Within PBEsol, Li2CP2 (space group I4/mmm) (remark: doubtful) is found to have an average ε∞ of 8.884 and a long-wavelength index of refraction (isotropic average) of 2.981.

Within PBEsol, K4BrF3 (space group Pm-3m) is found to have an average ε∞ of 2.141, a long-wavelength index of refraction (isotropic average) of 1.463 and a birefringence (ne − no) of 0.000.